crystal, symmetry, method, remark, mixing enthalpy with respect to R-3m B6C and R-3m B6Si [meV/atom]
rhombohedral B12SiC, No. 160, RPA@r²SCAN, doubtful: the cell and its end members may not have kept one structure, 15.47